ZrO2 in the tetragonal P42/nmc structure with Al replacing 6.25% of the cations and Cl replacing 3.12% of the anions, stress-free, one quasi-random Zr30Al2O62Cl2 cell by r2SCAN+rVV10 (remark: this method missed its lab check) → mean static relative permittivity at constant strain 49.2, ε_min^S (static, smallest principal value) 18.0, intermediate principal static dielectric constant at constant strain 62.5, largest eigenvalue of the static dielectric tensor at fixed strain 66.9